First-principles data

DFT (PBEsol) predicts that Ag2 Mo5 (space group Fmmm) (biaxially strained by -0.75% in the (001) plane) has an average DOS within approximately ±0.2 eV of the Fermi level of 0.675 states/eV per atom, an E(ε) − E(0) of 2.655 meV atom⁻¹ and an avg. in-plane stress (+ = tension) of -3.453 GPa.

LDA+SOC gives tetragonal WSi2 ([110] axis strained uniaxially by -1.2%) an average DOS within approximately ±0.2 eV of the Fermi level of 0.091 states/eV per atom.